First-principles data

tetragonal CdHg4Se2Te3 [I-4m2]
functional: DFT-PBEsol
V/N: 32.2 Å³ per atom